Within r2SCAN on HSE06 geometries, the Si$_{\mathrm{N}}$–Ti$_{\mathrm{Si}}$ pair in beta-silicon nitride (charge +3, spin 1, on the N site with 3 Si at a mean 1.74 Å, about Cs symmetry, nucleus: N with 3 Si at 1.74 to 1.78 Å and 1 Ti at 2.59 Å, 2.59 Å from the atom with the most spin, mean of 2 alike) (remark: in a test radical the isotropic part was over 25% off the all-electron value) is found to have an isotropic ¹⁴N hyperfine coupling a of 3.25 MHz and an axial ¹⁴N hyperfine coupling b (A∥ = a + 2b) of 0.41 MHz.
The Ca$_{\mathrm{Al}}$–Zr$_{\mathrm{Al}}$ pair in 2H-aluminum nitride (charge +1, spin 1/2, about C1 symmetry, nucleus: N with 3 Al at 1.90 to 1.94 Å and 1 Ca at 2.19 Å, with the most spin) was studied in r2SCAN on HSE06 geometries (remark: in a test radical the isotropic part was over 25% off the all-electron value), where its isotropic ¹⁴N hyperfine coupling a equals 42.8 MHz and its axial ¹⁴N hyperfine coupling b (A∥ = a + 2b) equals 33.3 MHz.
B on N's site in BN [F-43m] (charge +1, spin 1/2, about Cs symmetry, nucleus: N with 4 B at 1.55 to 1.57 Å, 2.54 Å from the atom with the most spin, mean of 2 alike) was studied in DD-PBE0 on HSE06 geometries (remark: the ground state is unsure), where its isotropic ¹⁴N hyperfine coupling a equals 6.94 MHz, its axial ¹⁴N hyperfine coupling b (A∥ = a + 2b) equals 2.50 MHz, its quadrupole coupling eQVzz/h of ¹⁴N equals 0.23 MHz and its net spin on the atom (in its Voronoi cell) equals 0.039 electrons.
Within PBEsol on HSE06 geometries, the As$_{\mathrm{N}}$–Fe$_{\mathrm{Ga}}$ pair in wurtzite gallium nitride (charge -1, spin 2, about C1 symmetry, nucleus: N with 4 Ga at 1.95 to 1.98 Å, 2.69 Å from the atom with the most spin) is found to have an isotropic ¹⁴N hyperfine coupling a of 6.44 MHz, an axial ¹⁴N hyperfine coupling b (A∥ = a + 2b) of 0.44 MHz, a quadrupole coupling eQVzz/h of ¹⁴N of -0.17 MHz and a net spin on the atom (in its Voronoi cell) of 0.039 electrons.